First-principles data

Compound	Space group	Case	Functional	Remark	Result
molybdenum monocarbide (MoC)	P-6m2, No. 187	point defect Zn_{Mo}	PBEsol on r2SCAN geometries	not checked against measurements	solution energy of Zn relative to bulk Zn and bulk Mo 4.28 eV
titanium disilicide (TiSi2)	Cmcm, No. 63	bound C–vacancy pair, with the vacancy on the Ti site,	RPBE on rescaled r2SCAN geometries	not checked against measurements	base-10 logarithm of the number of vacancies per host atom needed to bind half of the carbon atoms at 100 °C -7.5; base-10 logarithm of the number of vacancies per host atom needed to bind half of the carbon atoms at 400 °C -4.3; base-10 logarithm of the number of vacancies per host atom needed to bind half of the carbon atoms at 800 °C -2.8
*CH3F → *CH3 + *F on the Al/Ru-terminated RuAl(110) facet	-	-	rev-vdW-DF2	this method missed its lab check; the saddle is mainly another motion than the bond's breaking; further bonds break past the saddle	activation barrier relative to the adsorbed reactant 0.51 eV; saddle-point energy with respect to the gaseous reactant 0.24 eV
Sn-O bond scission by aqueous HF2⁻ in Sn(OH)3-OSi(OH)3 (a model cluster for Sn silicate)	-	with 3 more explicit water molecules and 1 mol dm⁻³ etchant, entering group attaches to the metal first, not the most favourable route found	LC-ωPBE-D3(BJ)/SMD//B3LYP-D4	this method missed its lab check; the metal has fewer neighbors than in many solids, so may react far more easily than its film; the metal may hold too few waters; ωB97M-V's barriers on metals are below measured ones; forms with a further bridge, which can be much lower, were left out	ΔG‡(25 °C, largest rise from reactants or any earlier minimum) 48.9 kJ/mol
Pca2₁ HfO2 with Sc on 6.25% and P on 6.25% of the cation sites	-	fully relaxed, one Hf28Sc2P2O64 SQS, uniform shift-across (SA) switching path through Pbcm, O passing through the cation planes	r2SCAN+rVV10	-	mean anion displacement relative to the cations 0.821 Å; effective charge per anion over the polarisation reversal path -2.06 e
isolated neutral Re–Ir diatomic system	-	lowest electronic state found, relative to the separated-atom limit	scalar-relativistic ωB97M-V	not checked against measurements; lacks spin-orbit coupling, which matters here	V(r = 1.1 Å) 177.1 eV; V(r = 1.2 Å) 106.7 eV; V(r = 1.3 Å) 63.59 eV; V(r = 1.4 Å) 36.92 eV; V(r = 1.5 Å) 20.53 eV; V(r = 1.6 Å) 10.59 eV
reactant complex of the gas-phase abstraction Ir(EtCp)(CO)2 + H → Ir(cyclo[C(CH2CH2)CHCHCHCH])(CO)2 + H2	-	spin-1/2 state	ωB97X-D3(BJ)	-	C–H distance (bond broken in the reaction) 1.10 Å; Mayer bond order (MBO) of the C–H bond cleaved during the reaction 0.97; H–H distance (bond formed in the reaction) 3.57 Å; H–H Mayer bond order (bond formed in the reaction) 0.00
o-Hf0.5Zr0.5O2(100) on a-SiO2	-	O atom (bonded to 2 Hf at 2.08 to 2.17 Å and 1 Zr at 2.12 Å; 2.7 Å from the defect's centre; 1.9 Å into the orthorhombic Hf0.5Zr0.5O2 from the interface) at an O vacancy with added 2 F (charge 0; at the interface) in a stack	HSE	one small model of the interface; the alloy is an ordered stand-in	oxygen partial atomic charge (IAO scheme, ground state) -0.82 e
zinc-blende boron nitride	-	Be_{B}–Be_{B} complex, charge -1, spin 1/2, about C2v symmetry, nucleus: N with 2 B at 1.49 Å and 2 Be at 1.69 to 1.70 Å, with the most spin	PBEsol on HSE06 geometries	-	a_iso(¹⁴N) 6.01 MHz; ¹⁴N anisotropic hyperfine constant b (A∥ = a + 2b) 15.1 MHz; e²Qq/h (¹⁴N) 1.12 MHz; spin-up minus spin-down electron count in the atom's Voronoi cell 0.269 electrons
intermediate of the gas-phase ligand exchange Ru(EtCp)(dmpd) + AlCl3 → Ru(EtCp)Cl + Al(dmpd)Cl2	-	singlet, with both the old and the new bonds; dmpd: 2,4-dimethylpentadienyl	ωB97M-V//ωB97X-D3(BJ)	not checked against measurements	relative enthalpy at 298 K (vs. separated reactants) -61.4 kJ/mol
supported Al4 cluster on low-cristobalite SiO2(101) covered with OSiMe3 at 2.4 groups/nm² and OH at 2.4 groups/nm²	-	unreacted with the surface	rev-vdW-DF2	the same calculation in r2SCAN+rVV10 missed its lab check; may include a change of the surface itself; an atom lies within the surface; rests on an intact structure that is metastable against reacting with the surface; the flat form isn't level	energy of the heaped or upright form relative to the flat-lying form -0.54 eV
hafnium zirconate (HfZrO4)	Pc, No. 7	Ta_{Hf}–V_{O} complex, polar orthorhombic phase, Hf and Zr in alternate (001) planes, charge 0, spin 1/2, on the O site with 2 Hf and 2 Zr at a mean 2.19 Å, about C1 symmetry, nucleus: Zr with 6 O at 2.07 to 2.36 Å, 3.27 Å from the atom with the most spin	DD-PBE0 on HSE06 geometries	-	spin-up minus spin-down electron count in the atom's Voronoi cell 0.063 electrons
zircon-type hafnium(IV) silicate	-	B_{Si}–P_{Si} complex, charge -1, spin 1/2, about C1 symmetry, nucleus: P with 4 O at 1.60 to 1.68 Å, part of the defect and with the most spin	PBEsol on HSE06 geometries	this charge is never the stable one; the isotropic part lacks core polarization; in a test radical the isotropic part was over 25% off the all-electron value	isotropic ³¹P hyperfine coupling constant 2741 MHz; dipolar ³¹P hyperfine coupling T (A∥ = A_iso + 2T) 112 MHz
aqueous-phase Si–C scission by HF in the Si(OH)3-CH2SiH3 cluster model of SiC or SiCO	-	6 more waters included explicitly, 1 mol dm⁻³ etchant, proceeds dissociatively	ωB97M-V/SMD//B3LYP-D4	this method missed its lab check	in vacuo electronic energy contribution to the free energy of activation at 25 °C 91.9 kJ/mol; implicit-solvent correction to the activation free energy at 25 °C 3.6 kJ/mol; ΔZPE term of the free-energy barrier ΔG‡ at 25 °C 6.5 kJ/mol; thermal enthalpy contribution to ΔG‡ at 25 °C -2.8 kJ/mol; entropy term (-TΔS) of the free energy barrier at 25 °C 60.3 kJ/mol
6-layer MoS2 film with layer sequence AbA BcB AbA BcB CaC BcB (anion sites in capitals, lettered from the bottom)	-	stacking written from the bottom layer up, anion sites capitalized	r2SCAN+rVV10	-	lattice constant a (taken from the isolated layer and kept fixed) 3.171 Å; dipole potential step (upper vacuum relative to lower vacuum) -56.5 mV; 2D polarization P_z (+z upward, normal to the layers) -0.500 pC/m
(100) germanium substrate, originally bare with buckled dimers in a p(2×2) pattern, that has taken up 1.6 × 10¹⁴ HF/cm²	-	recoil ejection of F from the surface, outermost F atom with 1 F-Ge bond to the surface, recoil along the outward surface normal, 1.28 nm² cell, 0 K	r2SCAN molecular dynamics	this method missed its lab check on differences between elements' cohesive energies; from the kinematics of one elastic head-on hit from behind, so not a sputtering threshold	He ion energy at which the maximum energy transfer equals the threshold recoil energy 8.89 eV; Ne ion energy at which the maximum energy transfer equals the threshold recoil energy 5.12 eV; Ar ion energy at which the maximum energy transfer equals the threshold recoil energy 5.85 eV; Kr ion energy at which the maximum energy transfer equals the threshold recoil energy 8.48 eV; Xe ion energy at which the maximum energy transfer equals the threshold recoil energy 11.6 eV; threshold incident electron energy E_th for knock-on ejection 42.5 keV
wurtzite aluminium nitride	-	C_{N}–Si_{Al} complex, charge +1, spin 1/2, about Cs symmetry, nucleus: Al with 3 N at 1.87 to 1.91 Å and 1 C at 1.99 Å, 1.99 Å from the atom with the most spin, mean of 2 alike	DD-PBE0 on HSE06 geometries	the isotropic part lacks core polarization	²⁷Al isotropic hyperfine coupling constant -16.8 MHz; ²⁷Al dipolar hyperfine coupling b (A_∥ = a_iso + 2b) 3.53 MHz
hydroxylated m-HfO2(-111) surface (OH coverage: 2.3 nm⁻² terminal, 2.3 nm⁻² bridging)	-	band of the antisymmetric Hf-O stretch of O bonded to three Hf and Mo (mixed with the Mo-O stretch of OH bonded to Hf and Mo; the 3rd highest in wavenumber of 3 such; one mode per cell) at the reacting site after the step O-MoF5* + H2O → O-MoF4(OH)* + HF (earlier: MoF6 binds at O-H and loses F as HF), in-plane cell area of 1.3 nm²	GGA-PBEsol	not checked against measurements; other bonds also changed, which the equation doesn't show; the product may have lower forms; less sure, as it couples to atoms that were held	IR band intensity per simulation cell (electric field along the surface normal) 11 km/mol
amorphous SiBCN with 8% H (modelled as Si28B24N54C8H10)	-	reaction Si-N + CH3OH → Si-OCH3 + H-N of one molecule with one Si-N bond, at one 1.77 Å bond picked for a low transition state, with the attacked Si bonded to 3 N and 1 C, and the leaving N to 1 H, 1 B and 1 Si at angles of 108° and 146° to the bond, at the transition state	r2SCAN+rVV10	the glass is a bond-switching model; other bonds change too	Bader charge on the attacked Si atom 2.95 e; Bader charge q(N) of the leaving atom -1.92 e; net Bader charge on the reacting molecule's O -1.32 e; Bader charge of the transferred hydrogen 0.67 e
gaseous BiPh3	-	name: triphenylbismuth	G0W0@ωB97X-D3(BJ)//ωB97X-D3(BJ)	not checked against measurements	ionization energy of occupied level 8, counted from the highest, degenerate levels grouped 12.6 eV; ionization energy of occupied level 9, counted from the highest, degenerate levels grouped 13.3 eV; ionization energy of occupied level 10, counted from the highest, degenerate levels grouped 14.3 eV; ionization energy of occupied level 11, counted from the highest, degenerate levels grouped 14.8 eV; ionization energy of occupied level 12, counted from the highest, degenerate levels grouped 15.1 eV; ionization energy of occupied level 13, counted from the highest, degenerate levels grouped 16.5 eV
cubic diamond (carbon)	-	point defect Mo_{C}, charge state 0, 2 unpaired spins	r2SCAN + T-matrix	not checked against measurements; leaves out scattering by the defect's spin or reorientation	lowest frequency of resonant phonon scattering, identified from phase shifts, sharp or broad 5.5 THz
AlNTi2	P6_3/mmc, No. 194	bound Cl–vacancy pair, with the vacancy on the N site,, vacancy creation plus Cl insertion beside 6 Ti, HCl dissociating to supply Cl and give off H2, removed N at the pure element's chemical potential	r²SCAN	not checked against measurements	solution energy E_sol excluding zero-point energy 5.45 eV; dissolution energy including zero-point vibrational energy 5.47 eV
arsenic vacancy with 2 added hydrogen atoms near the interface of Al2O3 on As-terminated GaAs(001)	-	0.7 Å deep in GaAs, interface 1, top As-terminated GaAs(001)/Al2O3 interface	TASK	one site in one model; shallow levels aren't counted	equilibrium trap charge state with the Fermi level at E_v of GaAs 1 e; charge state with the lowest formation energy for E_F at the CBM of GaAs -1 e
Al7InN8	Cm, No. 8	point defect Au_{In}, alloy with an ordered atomic arrangement	DD-RSH-CAM	spin-orbit coupling matters here, and is left out; less sure for a partly filled d or f shell; a charge may not be stable	(2+/1+) double donor level above the valence band 0.20 eV; (2+/1+) double donor level below the conduction band 5.02 eV
Cl at the coincidence interface of Ru(0001) with two sheets of graphene	-	area per solute 0.82 nm², commensurate at 13:16 surface cells, twist angle of 13.9°, in-plane strains of -1% and -1% in the graphene	RPBE+D4	the same calculation in r2SCAN missed its lab check; an idealized interface, with no sites tried inside the graphene; its dispersion energy is unsure; its electronic state is unsure	Rice–Wang ΔW_sep per solute atom (solute on the graphene fracture surface, < 0 if embrittling) -0.13 eV
out-diffusion of phosphorus at the (100) face of rhodium	-	1.7 phosphorus atoms per square nanometre, from its most stable site 2.15 to 4.3 Å down to its most stable site on the surface	BEEF-vdW on rescaled rev-vdW-DF2 geometries	not checked against measurements; a host atom moved far off its site; the saddle leads to a state with a displaced host atom	overall ΔE‡ (no ZPE correction) 0.44 eV
(In, Cl) co-doped anatase TiO2 (1 In_Ti + 1 Cl_O in 16 f.u.)	-	minimum-energy configuration among those examined, at zero applied stress	r2SCAN+rVV10	this method missed its lab check; the rutile cell can't hold a distortion that may lower it; these methods wrongly put other TiO2 phases below rutile	energy difference ΔE relative to the rutile structure 42.3 meV per formula unit
bond-breaking step CHNH2* → NH2* + CH* on η2-CuAl(001) (b < c < a) terminated in Al/Cu	-	-	optB88-vdW//rev-vdW-DF2	the same calculation in rev-vdW-DF2 missed its lab check	activation barrier relative to the adsorbed reactant 0.93 eV
amorphous In-Ga-Zn-O (In:Ga:Zn = 1:1:2)	-	Zn atom (bonded to 4 O; 2.59 Å from the defect) at interstitial H (charge -1; as a hydroxyl; nearest metals Zn at 2.4 Å, Zn at 2.5 Å, Zn at 2.6 Å, Zn at 2.7 Å and In at 2.8 Å)	HSE06 on r2SCAN geometries	such values missed their lab check; a learned potential made the glass; it may ionize in a larger cell; metals trap two of the electrons, and in HSE06 such forms are almost never as stable as charge +1	electric quadrupole interaction constant C_Q(⁶⁷Zn) 22.1 MHz
LaAlO3 (amorphous)	-	reaction La-O + HCl → La-Cl + H-O of one molecule with one La-O bond, at one typical 2.67 Å bond of the attacked LaO7 unit, leaving-group O attached to 1 Al and 3 La, its other bonds at 100°, 102° and 103° to this one	PBE0-D3(BJ) on r2SCAN+rVV10 geometries	the same calculation in r2SCAN+rVV10 missed its lab check on reaction energies; a learned potential made the glass; other bonds change too; the search is unsure in glasses with a metal; the molecule falls apart with no barrier; includes a lasting rearrangement of the glass	energy of the product minus that of the free molecule plus the empty glass 0.43 eV
AlH3–Cl bond-breaking step AlH3Cl* → AlH3* + Cl* on Al-terminated D023-ZrAl3(110)	-	-	harmonic transition-state theory on r2SCAN+rVV10//rev-vdW-DF2	the same calculation in rev-vdW-DF2 missed its lab check on barriers	log10 of the forward rate constant in s⁻¹ at 200 °C 10.8; log10 of the forward rate constant in s⁻¹ at 300 °C 11.1; log10 of the forward rate constant in s⁻¹ at 400 °C 11.4; log10 of the reverse rate coefficient in s⁻¹ per surface site at 300 °C, for unit coverages of the reacting species 7.9
amorphous In-Ga-O with In:Ga = 1:1	-	random O atom, in the absence of defects	r2SCAN with half a core hole	such values missed their lab check; a learned potential made the glass	normalized first moment of the O K-edge absorption spectrum over 528–548 eV (1 eV broadening, calibrated to the measured ZnO peak, 3-site average for O bound to 4 In) 538.23 eV; centre of gravity of the oxygen K-edge absorption spectrum in the range 528–548 eV (broadened by 1 eV, calibrated to the experimental ZnO peak), mean for the 17 sites with 1 In and 2 Ga nearest neighbours 539.11 eV